According to r²SCAN, ordered Mg0.25Cd0.5Zn0.25O (No. 47) has a formation energy of -1.62 eV per atom.

At the HSE06 level, a sheet of P2Se3 (P21/c) (3 layers) shows a calculated smallest direct gap of 2.517 eV.

According to r²SCAN, V2N3 (P-3m1) has a density of states within about 0.2 eV of the Fermi level of 0.463 states/eV per atom.

At the revTPSS level, a neutral N vacancy (next to 1 Ge and 2 Si) in GeSiN2O (Cm) (30-atom cell) shows a calculated widest gap near the Fermi level of 1.642 eV and a calculated gap between filled and empty levels of 0.841 eV.